Q: What does HSE06 (partly with r²SCAN force constants) + T-matrix and Boltzmann transport give for Se on P's site in zinc-blende InP (F-43m) (charge +1, no free-carrier scattering, 1e20 defects/cm³) (remark: the same calculation in r2SCAN missed its lab check on dopants that give free carriers; the defect's scattering is probably a little low)?
A: The lattice thermal conductivity at 300 K with a boundary scattering length of 20 nm is 4.44 W/m·K, the lattice thermal conductivity at 300 K with a boundary scattering length of 100 nm is 10.9 W/m·K and the lattice thermal conductivity at 300 K with a boundary scattering length of 1000 nm is 23.3 W/m·K.

Q: What does DFT-LDA give for wurtzite GaN alloyed with Dy at 16.7% of the cation sites (cell and ions relaxed to zero stress, one Ga40Dy8N48 SQS cell, single ferroelectric domain) (remark: not checked against measurements)?
A: The C11 is 291 GPa, the C12 is 136 GPa, the C13 is 118 GPa, the C33 is 289 GPa and the C44 is 75 GPa.

Task: estimate the harmonic transition-state theory on RPBE//rev-vdW-DF2 result for the Langmuir–Hinshelwood step H* + Ti(CH3CH(CH3)O)(NH)* → CH3CH(CH3)OH* + Ti(NH)* on TiN(100) (N/Ti-terminated) (remark: the saddle is only one stage's, and another may be higher; DFT didn't follow the whole path).
Answer: base-10 logarithm of the per-site forward rate constant in s⁻¹ at 200 °C and unit coverages -7.4, base-10 logarithm of the per-site forward rate constant in s⁻¹ at 300 °C and unit coverages -3.6, base-10 logarithm of the per-site forward rate constant in s⁻¹ at 400 °C and unit coverages -1.0 and log10 of the backward rate constant in site⁻¹ s⁻¹ at 300 °C and unit coverages 11.7

Task: estimate the ωB97M-V//PBE0-D3(BJ) result for gaseous Mo(acac)3 (acac: acetylacetonate).
Answer: multiplicity of the lowest-energy spin state 4

Q: What does r²SCAN-D4//PBE0-D3(BJ) give for the gas-phase reaction SbMe2Ph → SbMe2 + Ph (remark: not checked against measurements)?
A: The BDE_298 is 264.6 kJ/mol.

Q: What does HSE give for Zn_BV_N in an unsupported honeycomb BN monolayer (h-BN) (remark: not checked against measurements)?
A: The formation energy when neutral (from hcp Zn, α-B and N2 gas) is 8.26 eV.

Task: estimate the PBE0-D3(BJ)//ωB97X-D3(BJ) result for the gas-phase dissociative ionization e⁻ + SnCl2(OEt) → SnCl2⁺ + OEt + 2 e⁻ (remark: not checked against measurements; a structure keeps a stray imaginary mode).
Answer: 0 K thermochemical limit for the reaction 11.08 eV

Task: estimate the r²SCAN result for an O vacancy holding one H in amorphous InGaZnO4 of low density (5.53 g/cm³) (charge -1, with H bonded to Ga at 1.72 Å, Zn at 1.79 Å, and 2.72 Å from the nearest O) (remark: a learned potential made the glass; this method's wavenumbers just missed their lab check).
Answer: highest hydrogen mode frequency, harmonic 1488 cm⁻¹ and Bader charge of H -0.49 e

Q: What does harmonic transition-state theory on rev-vdW-DF2 give for the reaction CH2CN* → CH2* + CN* on Ni/Si-terminated NiSi(111) (remark: this method missed its lab check on barriers)?
A: The log₁₀ of the forward rate constant kf (s⁻¹) at 200 °C is -7.4, the log₁₀ of the forward rate constant kf (s⁻¹) at 300 °C is -3.8, the log₁₀ of the forward rate constant kf (s⁻¹) at 400 °C is -1.3 and the log10 of the backward rate constant in site⁻¹ s⁻¹ at 300 °C and unit coverages is -1.2.

Task: estimate the r²SCAN result for the O-P pair (interstitial O and P on Al's site) in Al (Fm-3m) (108-site supercell, 2.70 Å apart, sharing no host neighbours, O beside 3 Al).
Answer: displacement of P from the ideal lattice site 0.64 angstrom

Task: estimate the B3LYP-D4/C-PCM with no outer waters result for aqueous-phase [Mn(C4H4O6)(H2O)3] (octahedral, sextet, ligand bound by 1 alcohol OH and 2 carboxyl O, protonated at alcohol O and coordinated alcohol O; ligand, in any protonation state: L-tartrate).
Answer: maximum harmonic vibrational wavenumber 3831 cm⁻¹

Task: estimate the harmonic transition-state theory on RPBE//rev-vdW-DF2 result for the reaction SiH3Cl* → SiH2Cl* + H* on Si-terminated tetragonal MoSi2(112) (remark: the reactant is unbound in this method, so this means little).
Answer: log₁₀ of the forward rate constant kf (s⁻¹) at 200 °C 8.5, log₁₀ of the forward rate constant kf (s⁻¹) at 300 °C 8.9 and log₁₀ of the forward rate constant kf (s⁻¹) at 400 °C 9.3

Task: estimate the LAK + Boltzmann transport with a constant mean free path result for Pt2YB (P6_222) (at the r2SCAN equilibrium geometry) (remark: not checked against measurements).
Answer: orbital magnetoresistance with the field perpendicular to the current (three-axis average, field × mean free path = 100 T nm) 2.4 %, orbital magnetoresistance with the field perpendicular to the current (three-axis average, field × mean free path = 1000 T nm) 87 %, orbital Δρ/ρ (B ∥ I, three-axis average, Bℓ = 100 T nm) 0.67 % and orbital Δρ/ρ (B ∥ I, three-axis average, Bℓ = 1000 T nm) 13 %

Q: What does HSE06 ΔSCF on r²SCAN+rVV10 geometries give for an Al atom (bonded to 2 C and Cl, and to O of the surface) of intact adsorbed AlMe2Cl on hydroxylated (0001) surface of α-Al2O3 with a bridging OH density of 15.3 nm⁻² (coverage = 0.73/nm2) (remark: its lab check passed, but had no case like this)?
A: The ΔBE(Al 2p3/2) vs. the substrate peak is 0.06 eV.

Task: estimate the r²SCAN+rVV10 result for a freestanding (110)-oriented film of rocksalt MgO (Fm-3m, 9 cation layers thick) (clean slab) (remark: not checked against measurements).
Answer: effective coordination number (ECoN) of cation layer 1, counted from the surface (average of the two surfaces) 3.9, effective coordination number (ECoN) of cation layer 2, counted from the surface (average of the two surfaces) 5.9, effective coordination number (ECoN) of cation layer 3, counted from the surface (average of the two surfaces) 6.0, effective coordination number (ECoN) of cation layer 4, counted from the surface (average of the two surfaces) 6.0 and effective coordination number (ECoN) of cation layer 5, counted from the surface (average of the two surfaces) 6.0

Task: estimate the optB88-vdW//rev-vdW-DF2 result for CH3C(CH)NC(CH3)(O)O* → CH3C(CH)N* + CH3C(O)O* on Cu(111) (remark: the same calculation in rev-vdW-DF2 missed its lab check).
Answer: ETS − EIS, with the adsorbed reactant as initial state 0.33 eV

Task: estimate the DFT-LDA result for SrTiO3 (perovskite, 4 f.u. cell, 1 Y in place of Ti, 1 F in place of O) (most favorable arrangement found, cell and ions relaxed, space group P1, referred to pseudo-cubic axes a ≤ b ≤ c) (remark: not checked against measurements; omits the quantum motion that keeps real SrTiO3 non-polar; includes local shifts around the defects).
Answer: mean Ti polar displacement ⟨ua⟩ 0.008 angstrom, average polar displacement of Ti along b 0.012 angstrom and mean Ti polar displacement ⟨uc⟩ 0.098 angstrom

Q: What does RPBE//r²SCAN+rVV10 give for the etch step (*CH2)(*O)2SiF + HF(g) + HF(g) → (*CH2)(*O)SiF2 + *OH + HF(g) (HF breaking the Si-O back bond, with a second HF as the proton's relay; CH2 in place of one of the site's O neighbours) on OH-terminated SiO2(101) (α-cristobalite, single silanols, 4.9 OH nm⁻²) (supercell cross-section 1.63 nm²) (remark: not checked against measurements)?
A: The ΔE_ads of the co-adsorbed reactant pair (negative if favorable) is -0.71 eV, the overall reaction energy (isolated reactants to isolated products) is 0.47 eV, the ΔE on going from isolated reactants to isolated products at the preferred site among those tested is -0.04 eV and the energy of reaction from infinitely separated reactants to surface-bound products prior to desorption is 0.21 eV.

Q: What does transition-state theory on HSE06-D3(BJ)//r²SCAN+rVV10 give for MoCl5 adsorbed on OH-terminated wz-CoO(0001), 5.7 bridge-bonded OH per nm², a model for cobalt's native oxide (simulation cell cross-section 1.40 nm²) (remark: not checked against measurements; includes a rearrangement of the surface)?
A: The Arrhenius activation energy for molecular desorption (250 °C) is 4.56 eV, the 150 °C rate constant for desorption as the intact molecule, as log10(k/s⁻¹) is -36.7, the 250 °C rate constant for desorption as the intact molecule, as log10(k/s⁻¹) is -26.4, the 350 °C rate constant for desorption as the intact molecule, as log10(k/s⁻¹) is -19.3 and the 450 °C rate constant for desorption as the intact molecule, as log10(k/s⁻¹) is -14.3.

Task: estimate the GGA-PBEsol result for o-ZrO2 (Pca2₁, polar) ((001)-oriented film under 0% epitaxial (biaxial) strain, coherent switching by the shift-across (SA) path through Pbcm) (remark: the same calculation in r2SCAN+rVV10 missed its lab check; real films switch at far lower fields).
Answer: intrinsic switching field from the maximum slope of the energy path, forward 14.6 MV/cm and intrinsic switching field from the maximum slope of the energy path, backward 14.7 MV/cm

Task: estimate the ωB97X-D3(BJ) result for the reactant complex (RC) for TaF5 + CH3CH(CH3)OH → Ta(CH3CH(CH3)O)F4 + HF (protolysis, gas phase) (singlet state).
Answer: H-F internuclear distance for the bond formed in going from reactants to products 2.35 angstrom and Mayer bond order of the H–F bond formed in the reaction 0.00

Task: estimate the HSE06 on r²SCAN+rVV10 geometries result for a stack of α-In2Se3-type In2S3 (fourfold side up), α-In2Se3-type In2S3 (fourfold side up) and α-In2Se3-type In2S3 (fourfold side down) (bottom to top) in AcBbA BaCcB CaAbC stacking (site order: bottom to top, uppercase = anion) (remark: not checked against measurements; rough, as the gap is nearly or fully closed).
Answer: electrostatic potential offset of layer 2 relative to layer 1 (averaged over each layer's atoms, layers labelled from the bottom) 1720.9 mV and electrostatic potential offset of layer 3 relative to layer 2 (averaged over each layer's atoms, layers labelled from the bottom) 36.6 mV

Task: estimate the GGA-PBEsol result for wurtzite AlN alloyed with La at 16.7% of the cation sites ((0001) film, εxx = εyy = +2%, single SQS cell (Al40La8N48), single ferroelectric domain) (remark: the same calculation in r2SCAN+rVV10 missed its lab check).
Answer: d33,f along the film normal 6.62 pm/V

Task: estimate the PBE0-D3(BJ)//ωB97X-D3(BJ) result for gaseous Ir(NH2)2⁻ (singlet, anion of: diamidoiridium).
Answer: S–T gap E_triplet − E_singlet (without ZPVE) 0.35 eV